Computed values

HSE06+D3 run on MoSTe [Pmmn], ultrathin sheet, 2 monolayers finished: calculated energy gap = 1.54 eV
PBEsol run on Ta4Mo5 [Fmmm] finished: calculated energy gap = 0.00 eV